BaMg2Ag2 (I4/mmm) | r²SCAN | theoretical bandgap energy: 0.00 eV